Calculated properties

compound & symmetry & theory & bulk modulus [GPa] \\
\hline
Al3 Co1 Sn2 Y3 & P6̄2m & HSE06 & 84 \\
Rh5Sn & R32 & MACE-MPA-0 (machine-learned potential) & 228 \\